At the r2SCAN meta-GGA level, LaAl (space group Cmcm, no. 63) shows a rigidity modulus of 36 GPa and a Young's modulus E of 88 GPa.

According to r2SCAN meta-GGA, Hf3Ru2 (space group P4/mmm, no. 123) has a rigidity modulus of 93 GPa and a Young's modulus E of 235 GPa.